First-principles data

- KIrSe2 in P-3m1: MACE-MPA-0 (machine-learned potential) Voigt–Reuss–Hill shear modulus 27.26 GPa, E_VRH 69.93 GPa, elastic tensor component C11 118.1 GPa, elastic tensor component C12 42.30 GPa, elastic tensor component C13 26.22 GPa, elastic tensor component C33 74.56 GPa
- Ba2LaTaO6 in R-3: HSE06 ΔHf -3.2 eV atom⁻¹
- GaGeZn4 in Pmmm, #47: PET-OMat-S (machine-learned potential) (remark: doubtful: it relaxed to a cell whose proportions differ from the given one's by over 8%) ΔHf 0.1 eV atom⁻¹
- BeCu2BrCl3 in Cm, -2.4% biaxial strain in the (010) plane: HSE06 lowest optical-branch frequency at the BZ center (negative for an imaginary mode) 50.91 cm⁻¹
- AsGa3InSb3 in R3m, #160, under biaxial strain of -3% in the (0001) plane: LDA V/N 27 Å³/atom
- CuCdGaTe3 in Cm: TPSSh calculated band gap Eg 0.8 eV
- Ce2O2Se (cerium oxyselenide) in P-3m1, #164: r²SCAN density of states within about 0.2 eV of the Fermi energy 0.784 states/eV per atom, spin polarisation of the electronic states near the Fermi level 99.93 %, largest local spin magnetic moment μ_spin 0.855 μ_B
- AlCl6Cs2Li in Fm-3m, #225, external pressure of 1.5 GPa: evGW0@r2SCAN calculated band gap Eg 7.2 eV